DFT results

With optB88-vdW//rev-vdW-DF2, we obtain for CH2CHCHCH2-precovered Ru(0001) (2.0 CH2CHCHCH2 per nm²) with adsorbed HCHO (slab cell with a surface area of 1.02 nm²) (remark: the same calculation in rev-vdW-DF2 missed its lab check on clean surfaces) an adsorption energy ΔE_ads (exothermic negative) of -1.47 eV and a change in adsorbate binding energy from the clean surface (positive = weakened, negative = strengthened) of -0.11 eV.